Crystal; Symmetry; Theory; Result
LaPt4Sn12; Im-3; DFT (r2SCAN); "main component Vzz of the EFG tensor at La 0.00 ×10²¹ V/m²; main component Vzz of the EFG tensor at Sn 10.6 ×10²¹ V/m²; (Vxx − Vyy)/Vzz at the Sn site 0.78"
NaAgGaF₆; P4₂nm, tetragonal; DFT (r2SCAN); "main component Vzz of the EFG tensor at Na -1.07 ×10²¹ V/m²; (Vxx − Vyy)/Vzz at the Na site 0.39; Na quadrupolar coupling constant CQ (absolute value) 2.69 MHz; Na NQR frequency ν_NQR (highest line) 1.38 MHz; main component Vzz of the EFG tensor at Ag 28.8 ×10²¹ V/m²; (Vxx − Vyy)/Vzz at the Ag site 0.12"
Ce₂Ni₂Sn; Immm, orthorhombic; DFT (r2SCAN); "main component Vzz of the EFG tensor at Ni 5.92 ×10²¹ V/m²; (Vxx − Vyy)/Vzz at the Ni site 0.48; Ni quadrupolar coupling constant CQ (absolute value) 23.2 MHz; Ni NQR frequency ν_NQR (highest line) 12.0 MHz; main component Vzz of the EFG tensor at Sn -4.54 ×10²¹ V/m²; (Vxx − Vyy)/Vzz at the Sn site 0.65"
BaTi₄S₈; R3̄m, rhombohedral; DFT (r2SCAN); "main component Vzz of the EFG tensor at Ba -11.8 ×10²¹ V/m²; (Vxx − Vyy)/Vzz at the Ba site 0.00; Ba quadrupolar coupling constant CQ (absolute value) 67.3 MHz; Ba NQR frequency ν_NQR (highest line) 33.6 MHz"
TbCoSn2; P-1; DFT (r2SCAN); "main component Vzz of the EFG tensor at Co -2.06 ×10²¹ V/m²; (Vxx − Vyy)/Vzz at the Co site 0.41; Co quadrupolar coupling constant CQ (absolute value) 20.9 MHz; Co NQR frequency ν_NQR (highest line) 4.41 MHz"
CmCr₂B₆; Immm, orthorhombic; DFT (r2SCAN); "main component Vzz of the EFG tensor at Cr 5.12 ×10²¹ V/m²; (Vxx − Vyy)/Vzz at the Cr site 0.40; Cr quadrupolar coupling constant CQ (absolute value) 18.6 MHz; Cr NQR frequency ν_NQR (highest line) 9.53 MHz"
Ca₃SbP; R3c, rhombohedral; r²SCAN+rVV10; "main component Vzz of the EFG tensor at Ca -5.21 ×10²¹ V/m²; (Vxx − Vyy)/Vzz at the Ca site 0.52; Ca quadrupolar coupling constant CQ (absolute value) 5.14 MHz; Ca NQR frequency ν_NQR (highest line) 1.07 MHz; main component Vzz of the EFG tensor at Sb 4.85 ×10²¹ V/m²; (Vxx − Vyy)/Vzz at the Sb site 0.00"
VNi₂P₃; Pmc2₁, orthorhombic; DFT (r2SCAN); "main component Vzz of the EFG tensor at V 1.12 ×10²¹ V/m²; (Vxx − Vyy)/Vzz at the V site 0.58; V quadrupolar coupling constant CQ (absolute value) 1.41 MHz; V NQR frequency ν_NQR (highest line) 0.292 MHz"